First-principles data

r2SCAN+rVV10 predicts that the band of the bend of CH bonded to two C and Ru (mixed with the bend of OH bonded to two Al; the 5th highest in wavenumber of 5 such; 5 modes per cell) at the reacting site after the step O-H* + Ru(EtCp)2 → O-Ru(EtCp)* + EtCpH on hydroxylated α-Al₂O₃(0001) with a bridging OH density of 15.3 nm⁻² (1.4 nm² cell) (remark: not checked against measurements; the product may have lower forms) has an IR intensity per cell with the field normal to the surface of 130 km/mol.
DD-r2SCAN gives the As_Si–C_O pair in low quartz (silica) (net spin 1 μB at charge 0 and 0 μB at charge -1) (remark: it has rearranged away from the named sites; such values missed their lab check) a reorganisation energy λ for q = 0, starting at the q = -1 equilibrium geometry of 1.28 eV, a Huang–Rhys factor S for relaxation in charge state 0 from the geometry of charge state -1 of 30, a 1D effective phonon energy ħΩ, charge 0, 0/-1 CCD of 34 meV, a reorganisation energy λ for q = -1, starting at the q = 0 equilibrium geometry of 1.28 eV, a Huang–Rhys factor S for relaxation in charge state -1 from the geometry of charge state 0 of 29 and a 1D effective phonon energy ħΩ, charge -1, 0/-1 CCD of 36 meV.
HSE06-D3(BJ)//r2SCAN+rVV10 predicts that the reaction Hf(NMe3)2* + 4 F* → Hf vacancy + HfF4(NMe3)2(g) at a top Hf atom (originally bonded to 6 F; already out on the surface, 6.3 Å from its lattice site) on fluorinated monoclinic HfO2(-111), with 18.3 F per nm² (in a rebuilt form of the surface, 1.31 nm² cell) (remark: not checked against measurements; includes a rearrangement of the surface; the surface has many rebuilt forms, and lower ones may exist; the surface is metastable, as it has a lower form) has a desorption energy of the volatile etch product of 3.51 eV.
r2SCAN predicts that (100) cleavage with Ca replacing Cu atoms at the fracture plane in cubic copper (Fm3̄m) (3.92 Ca per nm² or 1 per 4 primitive cells of the plane, neutral cell, cut between atomic planes 1.79 Å apart, with Ca on the relaxed surface after cleaving) has a work function (of the face with Ca) of 2.37 eV.
harmonic transition-state theory on optB88-vdW//rev-vdW-DF2 gives splitting of Mo(PF₃)₆* into Mo(PF₃)₅* and PF₃* on the (110) face of molybdenum with preadsorbed iodine at 3.4 × 10¹⁴ cm⁻² (1.75 nm² cell) (remark: the same calculation in rev-vdW-DF2 missed its lab check on clean surfaces' barriers; the barrier may be too high, as the path starts above the reactants' lowest state; only an estimate, as no saddle converged) a log10(sr) at 300 °C, with sr the reactive sticking coefficient without blocking by the layer of -10.1.
r2SCAN+rVV10 on rev-vdW-DF2 geometries gives an ordered monolayer of the aminosilane C8H21NSi (O-H* + R-SiMe2(NMe2) → O-SiMe2R* + HNMe2, R = butyl) on (0001) face of 4H-SiC fully covered with OH, one on each surface Si atom (2.04 molecules per nm², 1 per cell) (remark: not checked against measurements; on the hexagonally stacked one of this polytype's two terraces) an average reaction energy per adsorbate (uncoated surface and gas as reference, negative = favourable) of -0.64 eV.
r2SCAN predicts that the Mg_Hf–Ti_Hf pair in m-hafnium oxide (net spin 0 μB at charge -2 and 1 μB at charge -3) (remark: the pair isn't bound at some charges; the host also self-traps holes; such values missed their lab check) has an emission FWHM at 0 K for hole capture in charge state -3 of 0.54 eV.
harmonic transition-state theory on optB88-vdW//rev-vdW-DF2 predicts that the reaction Ru(chd)(CO)3* → Ru(chd)(CO)2* + CO* on Ru(10-15) precovered with 5.9 NH per nm² (1.69 nm² cell, chd: 1,3-cyclohexadiene) (remark: the same calculation in rev-vdW-DF2 missed its lab check on clean surfaces' barriers; the layer rearranges into a higher form than its reference, and a lower one may exist; the search may have missed a lower arrangement of the layer; may be too fast, as any rise to the separated fragments isn't counted) has a log10(sr) at 300 °C, with sr the reactive sticking coefficient without blocking by the layer of 0.0.
ωB97M-V/SMD//B3LYP-D4 with no outer waters gives the aqueous conversion of [In(C3H4N2)3(H2O)3]³⁺ (octahedral, singlet, ligand bound by 3 ring N, protonated at ring N ×3) to [In(C3H4N2)3(H2O)4]³⁺ (pentagonal bipyramidal, singlet, ligand bound by 3 ring N, protonated at ring N ×3) (balanced by liquid water; ligand, in any protonation state: imidazole) (remark: not checked against measurements) a standard Gibbs free energy change at 25 °C of 19.2 kJ mol⁻¹.
r2SCAN gives Mn substituting for Al at the Σ5 (210)[001] symmetric tilt grain boundary in CsCl-type NiAl (1.36 solute atoms per nm²) (remark: not checked against measurements) a segregation energy relative to the equivalent site in bulk NiAl (negative if bound), most stable site of -0.38 eV.
RPBE on r2SCAN geometries gives amorphous Ti₃₅Al₁₅N₅₀ with one added Re atom (relaxed from the largest voids, mean over sites) (remark: the same calculation in r2SCAN missed its lab check; a learned potential made the glass; single hops understate the barrier to diffusion) an activation energy of the lowest-barrier elementary jump of 1.65 eV and an E_sol at the saddle point of the easiest hop, referenced to bulk Re of 3.87 eV.
PBEsol (partly with r2SCAN force constants) + T-matrix and Boltzmann transport gives Er_Ga in zinc-blende gallium antimonide (F4̄3m) (neutral, Er relaxed off the site, like an interstitial beside a vacancy) (remark: the same calculation in r2SCAN missed its lab check; from a small supercell, whose images affect the defect strongly; the host's gap nearly or wholly closes in this functional) a defect density threshold for 10% suppression of κph at room temperature of 1.1e+18 cm⁻³ and a defect density threshold for 50% suppression of κph at room temperature of 2.6e+19 cm⁻³.
HSE06 predicts that hydrogen interstitial (H_i) in amorphous In-Hf oxide with In:Hf = 5:1 (mean over samples) (remark: a learned potential made the glass; not checked against measurements; the RPA puts such levels lower in energy) has a conduction band minimum minus the (+1/-1) transition level from the lowest formation energy over sites in each charge state (only the hydride included for -1) of -0.98 eV.
r2SCAN predicts that the Ge_Si–Vac_N pair in beta-silicon nitride (in its lowest form at each charge) (remark: not checked against measurements) has a lowest principal value of the defect elastic dipole, q = -1, Fermi energy at the valence-band maximum (expansion positive) of -9.7 eV, an elastic dipole P_mid (intermediate eigenvalue, positive for outward expansion of the crystal), charge -1, EF = VBM of -0.9 eV and a largest principal value of the elastic dipole tensor in charge state -1 with the Fermi level at the VBM (positive for lattice expansion) of 16.9 eV.
r2SCAN+rVV10 predicts that Al,Mo co-doped antipolar orthorhombic Pbca ZrO₂ with 12.5% Al and 6.25% Mo on the cation sites (stress-free, one quasi-random Zr26Al4Mo2O64 cell) (remark: not checked against measurements) has a shortest axis of the pseudocubic unit cell of 4.986 Å, a pseudocubic lattice parameter bpc, with apc ≤ bpc ≤ cpc of 5.038 Å and a largest pseudocubic lattice parameter of 5.206 Å.
r2SCAN+rVV10//rev-vdW-DF2 predicts that N adatom on Ir(111) with 1.9 MeCp per nm² preadsorbed (1.61 nm² cell) (remark: the same calculation in rev-vdW-DF2 missed its lab check on clean surfaces; the clean surface's cell may differ in width) has a shift in adsorption energy vs. the clean surface (positive if weaker) of 0.09 eV.
r2SCAN+rVV10 predicts that a freestanding (100)-oriented tetragonal ZrO₂ (P42/nmc) thin film with a thickness of 8 cation layers (indexed on a 3.6 × 3.6 × 5.2 Å cell, with 1 NH3 taken up on each face per 37 Å² cell) (remark: the same calculation in HSE06 missed its lab check; it may have no barrier to the lower form; sensitive to the arrangement of H; only metastable; the k-mesh can miss a band edge) has an ionization energy (IE) from the bulk VBM to the mean vacuum level of the two faces of 6.33 eV.
PBEsol on HSE06 geometries predicts that the Al_Si–Si_Hf pair in tetragonal hafnium silicate (I4₁/amd) (charge 0, spin 1/2, about C1 symmetry, nucleus: O with 1 Si at 1.63 Å and 2 Hf at 2.13 to 2.24 Å, 4.92 Å from the atom with the most spin) (remark: a lower, rearranged state exists) has a ¹⁷O Fermi contact term of -3.25 MHz, a uniaxial hyperfine constant b of the oxygen-17 nucleus (A∥ = a + 2b) of -4.58 MHz and a spin-up minus spin-down electron count in the atom's Voronoi cell of 0.028 electrons.
harmonic transition-state theory on r2SCAN+rVV10//rev-vdW-DF2 predicts that the reaction Rh(cod)(Cp)* → Rh(cyclo[CCHCHCHCH])(cod)* + H* on Rh(211) precovered with 7.9 O per nm² (1.78 nm² cell, cod: 1,5-cyclooctadiene) (remark: the same calculation in rev-vdW-DF2 missed its lab check on clean surfaces' barriers; the surface itself rearranges; the layer rearranges into a higher form than its reference, and a lower one may exist; the slab's lower magnetic state isn't used; may be too fast, as any rise to the separated fragments isn't counted) has a log10(sr) at 300 °C, with sr the reactive sticking coefficient without blocking by the layer of 0.0.
DD-PBE0 predicts that an O vacancy in amorphous In-Ga-Zn oxide (In:Ga:Zn = 3:2:1) (174-atom sample no. 6, Fermi level at the conduction band minimum, against ½O2) (remark: a learned potential made the glass; not checked against measurements) has a minimum formation energy among the sites for charge +2 of 2.33 eV.
rev-vdW-DF2 predicts that the band of the O-H stretch of hydrogen-bonded OH bonded to Ga and In (one mode per cell) at the reacting site before the step O-H* + O-AlCl2* → (O)2AlCl* + HCl (earlier: AlCl3 monomer binds at O-H and loses Cl as HCl) on a-InGaZnO₄ terminated by OH at an areal density of 6.9 nm⁻² (1.2 nm² cell) (remark: such values missed their lab check in r2SCAN+rVV10; one small patch, and a learned potential made the glass; other bonds also changed, which the equation doesn't show) has a harm. freq. of 3200 cm^-1.
r2SCAN+rVV10//rev-vdW-DF2 predicts that the reaction Zr(CH3O)(MeCp)2(CH3)* → Zr(CH3O)(MeCp)2(CH2)* + H* on Si-terminated ZrSi2(021) (axes c < a < b) (remark: this method puts whole depositions too far uphill) has a ΔE of reaction with adsorbates at infinite separation of -0.86 eV.
ωB97M-V//r2SCAN+rVV10 predicts that Zr(NMe2)4 adsorbed on Ge(100)-(2×1), with one OH and one H on each dimer, and every OH on the same side of the row (coverage 0.78 per nm², intact) (remark: not checked against measurements; at best metastable, as a reacted form is lower in r2SCAN+rVV10) has an adsorption energy E_ads (negative = exothermic) of -1.38 eV.
HSE06 gives interstitial O near the interface of amorphous Al2O3 on amorphous InGa3Zn2O8 (0.2 Å into the amorphous InGa3Zn2O8 from interface 1, bonded to 1 O at charge +2, bonded to 2 Ga + 2 Zn at charge -2) (remark: one site in one model; a metastable level; includes a wider rearrangement of the stack; its depth differs with its charge; this method missed its lab check) a thermodynamic transition level ε(+1/-1) relative to the valence band maximum of amorphous InGa₃Zn₂O₈ of 1.85 eV.
HSE06 on r2SCAN geometries predicts that an O atom (bonded to 3 Ga; 3.80 Å from the defect) at an O vacancy (charge +2; the missing O was bonded to 4 Ga; nearest metals Ga at 2.0 Å, Ga at 2.1 Å, Ga at 2.5 Å, Ga at 2.7 Å and Ga at 3.1 Å) in non-crystalline Ga₂O₃ (remark: such values missed their lab check; a learned potential made the glass) has a ¹⁷O C_Q of 6.86 MHz.
r2SCAN predicts that Fe on Ge's site in rutile GeO2 (P42/mnm) (net spin 2 μB at charge 0 and 3 μB at charge -1, in a metastable form at charge -1) (remark: a lower electronic state was found; such energies were too low in their lab check) has a vertical photoionization energy for electron emission from charge state -1 of 1.79 eV and a vertical luminescence energy for valence-band hole capture, initial defect charge -1 of 0.72 eV.
r2SCAN+rVV10 with HSE06 band edges gives interstitial As in ZnTe (F-43m) (remark: a lower state may be missing) a most positive stable charge state of 1 e and a lowest stable charge state of -1 e.
binary-encounter-Bethe (BEB) theory on G0W0 levels//ωB97X-D3(BJ) predicts that gaseous RuOCl2 (name: dichlorooxoruthenium) (remark: not checked against measurements; a ground state's spin is unsure) has a peak electron-impact TICS of 13.2 Å² and an energy of the electron-impact ionisation cross-section maximum of 76 eV.
harmonic transition-state theory on r2SCAN+rVV10//rev-vdW-DF2 predicts that the reaction RhCl(CO)2* → RhCl(CO)* + CO* on Si-terminated MnP-type RhSi(011) (axes b < a < c) precovered with 7.6 CH3 per nm² (1.58 nm² cell) (remark: the same calculation in rev-vdW-DF2 missed its lab check on clean surfaces' barriers; the surface itself rearranges; the layer rearranges into a higher form than its reference, and a lower one may exist; the search may have missed a lower arrangement of the layer; the barrier may be far too high, as the top wasn't joined to the reactant; no saddle, as the path falls straight to the products; may be too fast, as any rise to the separated fragments isn't counted) has a log₁₀ of the forward rate constant kf (s⁻¹) at 200 °C of 8.0, a log₁₀ of the forward rate constant kf (s⁻¹) at 300 °C of 8.9 and a log₁₀ of the forward rate constant kf (s⁻¹) at 400 °C of 9.6.
PBEsol predicts that Cl_Sb in B3 aluminum antimonide (neutral, Cl relaxed off the site, like an interstitial beside a vacancy) (remark: rough, as a distortion around the defect is nearly unstable) has an on-site IFC of Cl (softest axis) of 0.8 eV/Å², a middle eigenvalue of the on-site force-constant matrix of Cl of 2.6 eV/Å² and a largest eigenvalue of the on-site force-constant matrix of Cl of 4.2 eV/Å².
r2SCAN-D4//PBE0-D3(BJ) predicts that the gas-phase reaction Os(CO)5 → Os(CO)4 + CO (remark: this method missed its lab check) has a bond dissociation enthalpy at 298 K of 174.5 kJ mol⁻¹.
HSE06 gives the Hf_La–Vac_La pair in hexagonal lanthanum oxide (charge -3, spin 1/2, about C1 symmetry, nucleus: La with 7 O at 2.32 to 2.90 Å, 3.75 Å from the atom with the most spin) (remark: not fully relaxed; probably depends on the cell's size; the isotropic part lacks core polarization) a ¹³⁹La isotropic hyperfine coupling constant of 35.0 MHz and a b(¹³⁹La) (A∥ = a_iso + 2b) of 4.93 MHz.